Computed values

## C2/m CuAl(11-2) on Im-3m Mo(110)
r2SCAN+rVV10 results
work of separation W_sep: 3.97 J/m2
d_min (film–substrate): 2.44 angstrom
work function difference (CuAl minus Mo): -0.354 eV

## film of rhombohedral Ga2O3(0001) on Ba2TiSi2O8(100)
r2SCAN+rVV10 with HSE06 band edges results
E_v(Ga2O3) - E_v(Ba2TiSi2O8): 0.285 eV
E_c(Ga2O3) - E_c(Ba2TiSi2O8): -0.942 eV

## amorphous SiO2/HfO2 interface modified by an oxide layer of 75 at.% Mo and 25 at.% Ge on a cation basis
r2SCAN results
remark: a learned potential made the glass
added thickness: 4.10 angstrom
energy per cation with respect to the bulk crystalline oxide: -0.004 eV

## film of NaInS2(10-14) on Si(110), fit 2
r2SCAN+rVV10 with HSE06 band edges results
E_v(NaInS2) - E_v(Si): -1.93 eV
E_c(NaInS2) - E_c(Si): -0.238 eV

## R-3m PdCoO2(01-12) on Fm-3m CaO(100), fit 2
r2SCAN+rVV10 results
d_min (film–substrate): 2.06 angstrom
dipole-induced potential shift at the interface: 1.54 eV

## NbC(001) (rock salt type)/CuZn(110) interface
r2SCAN+rVV10 results
work of separation W_sep: 1.92 J/m2
min(W_sep, 2γ_metal): 1.92 J/m2
contact angle (CA): 79.2 degrees
interface spacing: 2.26 angstrom

## R-3c GaF3(11-20) on P21/c ZrO2(110)
r2SCAN+rVV10 with HSE06 band edges results
E_v(GaF3) - E_v(ZrO2): -2.97 eV
E_c(GaF3) - E_c(ZrO2): -0.409 eV

## film of SrMg2Sb2(10-11) on AlTaO4(010)
r2SCAN+rVV10 with HSE06 band edges results
E_v(SrMg2Sb2) - E_v(AlTaO4): 3.70 eV
E_c(SrMg2Sb2) - E_c(AlTaO4): 0.00865 eV

## c-BN(110) with a Ru(10-11) overlayer
r2SCAN+rVV10 results
remark: this method failed a lab check: work of separation
work of separation W_sep: 2.55 J/m2

## CaMg5Zn2 (Immm)
r2SCAN results
V/N: 22.2 A^3/atom

## film of BaO(100) on Sr2ZnN2(001)
r2SCAN+rVV10 with HSE06 band edges results
E_v(BaO) - E_v(Sr2ZnN2): -1.58 eV
E_c(BaO) - E_c(Sr2ZnN2): 0.0252 eV

## Nb4V2Si5 (Ibam)
r2SCAN results
electron-phonon resistivity at 300 K: 82.1 uOhm cm